Simulation summary

We ran r2SCAN molecular dynamics on the recoil ejection of Ge from the surface of H/Ge(100)-(2×1) (two H per dimer, one on each atom) (kick along the outward normal to the Ge atom, which has 4 Ge-Ge bonds to the surface and lies 2.72 Å below the highest atom, 1.28 nm² cell at 0 K, one trajectory after a recoil of 10.96 eV) and found that its peak magnitude of the restoring force acting on the Ge recoil is 4.75 eV/Å, its germanium height increase Δh at peak force is 0.70 angstrom, its θ_exit (from the surface normal, as the Ge comes clear) is 23 °, its parallel kinetic energy E∥ of Ge on clearing the surface is 0.06 eV, its kinetic energy in the slab upon escape of the germanium atom is 0.88 eV and its largest displacement of any substrate atom when the germanium atom breaks free of the surface is 1.86 angstrom.